Task: estimate the DFT-PBE result for a (0001)-oriented beta-Ge3N4 surface (7.8 Å film).
Answer: average nearest-neighbor distance ⟨dNN⟩ 1.813 Å, slab thickness between the outermost nuclei 6.905 Å and minimum interatomic distance 1.741 Å

Q: What does DFT (LDA) give for a (110)-oriented B2 AlNi surface (6.0 Å film)?
A: The average nearest-neighbor distance ⟨dNN⟩ is 2.412 Å, the slab thickness between the outermost nuclei is 4.173 Å and the minimum interatomic distance is 2.361 Å.